Computed values

Compound	Symmetry	Theory	Theoretical energy gap [eV]
NiP2TeO8	P21/m	HSE06	4.98
LiMnP2S6	C2	HSE06	0.84
Fe-Co compound Fe3Co2	I4/mmm	HSE06	0.00
BiMnGeO5	C2/c	HSE06	3.05
Ba2Cd2O2TeSe	P3m1	HSE06	1.77
potassium copper bromide (K2Cu2Br7)	C2/m	r²SCAN+rVV10	0.00
Ag6CuF12	R-3	HSE06	0.17
SrBiSbO6	P-31c	GW (G0W0 from r²SCAN)	3.92